First-principles data

- barium vanadium sulfide (Ba3VS5) [Pnma]: r2SCAN+rVV10 u_rms(Ba) along a at 298 K 0.109 angstrom, u_rms(Ba) along b at 298 K 0.102 angstrom, Ba c-axis RMS displacement at 298 K 0.117 angstrom, u_rms(V) along a at 298 K 0.097 angstrom, u_rms(V) along b at 298 K 0.086 angstrom, V c-axis RMS displacement at 298 K 0.088 angstrom